When orthorhombic neodymium cobalt phosphide NdCo5P3 (space group Pnma, No. 62) is calculated with r²SCAN (remark: 4f levels left out), the theoretical band gap is 0.00 eV.
We ran HSE06 on AgTeBr (space group P21/m) and found that its theoretical band gap is 0.72 eV.
When La6RuZn5 (space group Immm) is calculated with r²SCAN, the theoretical band gap is 0.00 eV.
We ran r²SCAN on hexagonal ordered Mg0.75Hg0.25 (space group P6_3/mmc, No. 194) and found that its theoretical band gap is 0.00 eV. In experiments on it, the band gap is 0 eV (hP8 (Na3As), a metal, no gap).